DFT results

At the DFT-r2SCAN level, interstitial N paired with Cl substituting for Mo in molybdenum (No. 229) (108-site cell, 2.41 Å separation, no common host neighbours, N with 5 Mo neighbours) shows a nearest N–Mo separation of 1.98 Å.